Calculated properties

ordered Al0.25In0.5Ga0.25Te0.5Se0.25S0.25 (space group Cm); optB86b-vdW (remark: doubtful: it includes the strain energy of another functional's geometry); energy of mixing ΔE_mix (reference states: In3GaTe2SeS and Al3GaTe2SeS, both in space group Cm): 2.545 meV per atom
Al2InGaTe2SeS (space group Cm); OFR2 (remark: doubtful: it includes the strain energy of another functional's geometry); energy of mixing ΔE_mix (reference states: In3GaTe2SeS and Al3GaTe2SeS, both in space group Cm): -6.326 meV per atom